DFT results

| Formula | Symmetry | Case | Theory | Calculated band-gap energy [eV] |
|---|---|---|---|---|
| ordered In0.6Ga0.4N | Cm | +1.5% axial strain in the [010] direction | HSE06@PBE | 1.14 |